First-principles data

| compound | functional | log10 of the forward rate constant in s⁻¹ (200 °C) | log10 of the forward rate constant in s⁻¹ (300 °C) | log10 of the forward rate constant in s⁻¹ (400 °C) | log10 of the backward rate constant in s⁻¹ (300 °C, per site at unit coverages) | log10 of the reaction probability per collision from the gas (300 °C) |
|---|---|---|---|---|---|---|
| the reaction C2H2* → CHC* + H* on Ni/Si-terminated NiSi(010) (axes b < a < c) | harmonic transition-state theory on RPBE//rev-vdW-DF2 | -1.5 | 1.1 | 3.0 | 6.5 | 0.0 |